First-principles data

Task: estimate the DFT (PBE) result for YV4Fe8 (space group I4/mmm).
Answer: net magnetization 0.71 Bohr magnetons per atom

Task: estimate the r²SCAN linear response, Monte Carlo result for MnFeGaS4 (space group I-4) (transition: Curie).
Answer: TC (linear response) 562 K